Calculated properties

crystal	system	theory	remark	result
hydroxylated anatase TiO2(001) at a terminal OH coverage of 4.7 nm⁻²	surface Ti atom (bonded to 5 O, and to F of the adsorbate; 1.3 Å below the adsorbate-free surface's top heavy atom; one of 2 alike) beside reacted F2 (split into 2 × F (on Ti)), coverage = 0.78/nm2	PBEsol ΔSCF on r2SCAN+rVV10 geometries	its lab check passed, but had no case like this; the real surface's full reconstruction is left out; other products may be lower; less sure for a transition metal in a compound	ΔE_B(Ti 2p3/2) relative to the substrate line 0.02 eV
clean TiN(100) surface	surface Ti atom (bonded to 5 N, and to Cl of the adsorbate; level with the adsorbate-free surface's top heavy atom; one of 5 alike) beside the adsorbed product of the step WCl5 → WCl4* + Cl*, coverage = 0.86/nm2	r2SCAN ΔSCF on r2SCAN+rVV10 geometries	its lab check passed, but had no case like this; may be in another magnetic state; the product may have lower forms	ΔE_B(Ti 2p3/2) relative to the substrate line 0.12 eV; initial-state contribution to the substrate-referenced titanium 2p3/2 binding-energy shift 0.32 eV; ΔBE_final(Ti 2p3/2) vs. substrate peak -0.20 eV
bare Si(100) p(2×2) surface with tilted dimers	Ti atom (bonded to 4 I, and to Si of the surface) of intact adsorbed TiI4, coverage = 0.85/nm2	PBEsol ΔSCF on r2SCAN+rVV10 geometries	not checked against measurements; at best metastable, as a reacted form is lower; less sure, as electrons probably drifted into a level that the hole pulls down; about the mean of a spin-split line; less sure for a transition metal in a compound	core-level Ti 2p3/2 binding-energy shift (relative to Ti bonded to 4 I in gaseous titanium tetraiodide) -2.95 eV
pristine C54 TiSi2(001)	surface Ti atom (bonded to 7 Si, and to N of the adsorbate; 0.1 Å below the adsorbate-free surface's top heavy atom) beside intact adsorbed NH, coverage = 0.64/nm2	r2SCAN ΔSCF on r2SCAN+rVV10 geometries	its lab check passed, but had no case like this; the thin slab distorts; the surface is metastable, as it has a lower form	ΔE_B(Ti 2p3/2) relative to the substrate line 0.39 eV; initial-state contribution to the substrate-referenced titanium 2p3/2 binding-energy shift 0.71 eV; ΔBE_final(Ti 2p3/2) vs. substrate peak -0.32 eV